Calculated properties

zinc silicon arsenide [P-42c, #112] by r2SCAN+rVV10 -> ΔH_f -0.24 eV per atom; vs experimental value: ZnSiAs2 (I-42d): formation enthalpy = -92.9 kJ/mol
ordered Cs2Te1.5S1.5 [P1, #1] by r2SCAN+rVV10 -> ΔH_f -1.00 eV per atom
vanadium pentoxide [P2_1/c, #14] by r2SCANh -> ΔH_f -2.47 eV per atom; vs experimental value: V2O5 (Pmmn): formation enthalpy = -1561.5 kJ/mol, or -2.312 eV/atom
ordered K1.5Li0.5BeF4 [P-3m1, #164] by r2SCAN -> ΔH_f -3.33 eV per atom
K4Li2WNiAs4 [I222, #23] by r2SCAN+rVV10 -> ΔH_f -0.54 eV per atom
Cu2TiTa3O11 [Cc, #9] by r2SCAN+U -> ΔH_f -2.63 eV per atom
Mg16Ni21O40 [C2/m, #12] by r2SCAN+U -> ΔH_f -1.95 eV per atom
LiTaW3Si8N16 [R3m, #160] by r2SCAN -> ΔH_f -1.12 eV per atom